DFT results

At the transition-state theory on r²SCAN+rVV10 level, the etch step (*Si)GeF3 + H2O(g) → *SiH + GeF3(OH)(g) (H2O breaking the last Ge-Si back bond) on Si(111):H (1 H per top Si) (A<sub>cell</sub> = 1.15 nm²) (remark: this method missed its lab check on barriers) shows a common logarithm of the rate in s⁻¹ per empty site for crossing the barrier from the gas at 1 Torr and 25 °C of -27.5, a common logarithm of the rate in s⁻¹ per empty site for crossing the barrier from the gas at 1 Torr and 250 °C of -14.8, a common logarithm of the rate in s⁻¹ per empty site for crossing the barrier from the gas at 1 Torr and 600 °C of -7.9, a decadic logarithm of the barrier-crossing rate constant in s⁻¹ from the adsorbed state at 25 °C of -22.5, a decadic logarithm of the barrier-crossing rate constant in s⁻¹ from the adsorbed state at 250 °C of -7.6 and a decadic logarithm of the barrier-crossing rate constant in s⁻¹ from the adsorbed state at 600 °C of 0.3.